Computed values

With rev-vdW-DF2, we obtain for the reaction Ru(EtCp)(dmpd)(g) + 15 O2(g) → Ru(s) + 14 CO2(g) + 8 H2(g) + 2 H2O(g) (dmpd: 2,4-dimethylpentadienyl) (remark: this method missed its lab check, putting depositions too far uphill) a ΔE<sub>el</sub> for the reaction of -59.13 eV, a Δ<sub>r</sub>G at 200 °C, p<sub>i</sub> = 1 bar for every gas of -64.58 eV, a Δ<sub>r</sub>G at 300 °C, p<sub>i</sub> = 1 bar for every gas of -65.50 eV and a Δ<sub>r</sub>G at 400 °C, p<sub>i</sub> = 1 bar for every gas of -66.44 eV.
Calculations on the net deposition reaction WCl<sub>5</sub> (g) + 5⁄2 HCOOH (g) -> W (s) + 5⁄2 CO<sub>2</sub> (g) + 5 HCl (g) with optB88-vdW//rev-vdW-DF2 (remark: this method missed its lab check, putting depositions too far uphill) yield a ΔE<sub>el</sub> for the reaction of 0.99 eV, a Δ<sub>r</sub>G at 200 °C, p<sub>i</sub> = 1 bar for every gas of -1.80 eV, a Δ<sub>r</sub>G at 300 °C, p<sub>i</sub> = 1 bar for every gas of -2.28 eV and a Δ<sub>r</sub>G at 400 °C, p<sub>i</sub> = 1 bar for every gas of -2.77 eV.
Calculations on the reaction Ni(CO)4(g) + 2 O2(g) → Ni(s) + 4 CO2(g) with r2SCAN+rVV10//rev-vdW-DF2 (remark: this method missed its lab check, putting depositions too far uphill) yield a ΔE<sub>el</sub> for the reaction of -9.96 eV, a Δ<sub>r</sub>G at 200 °C, p<sub>i</sub> = 1 bar for every gas of -10.05 eV, a Δ<sub>r</sub>G at 300 °C, p<sub>i</sub> = 1 bar for every gas of -10.10 eV and a Δ<sub>r</sub>G at 400 °C, p<sub>i</sub> = 1 bar for every gas of -10.14 eV.
Calculations on the reaction MoBr4(g) + 4 SiH3Cl(g) → MoSi2(s) + SiBr4(g) + SiCl4(g) + 6 H2(g) with rev-vdW-DF2 (remark: this method missed its lab check, putting depositions too far uphill) yield a ΔE<sub>el</sub> for the reaction of -4.12 eV, a Δ<sub>r</sub>G at 200 °C, p<sub>i</sub> = 1 bar for every gas of -5.21 eV, a Δ<sub>r</sub>G at 300 °C, p<sub>i</sub> = 1 bar for every gas of -5.40 eV and a Δ<sub>r</sub>G at 400 °C, p<sub>i</sub> = 1 bar for every gas of -5.59 eV.